Within r2SCAN+rVV10, free-standing porous graphene (one hexagon of six atoms removed, all 6 edge atoms singly H-terminated) with one H<sub>2</sub>S molecule on it (physisorbed configuration) is found to have a distance between the closest pair of molecule S and sheet H atoms of 3.09 Å, a longest S-H bond length in the molecule of 1.343 Å, a max. atomic displacement (sheet) of 0.17 Å and a net spin moment of 0.00 Bohr magnetons.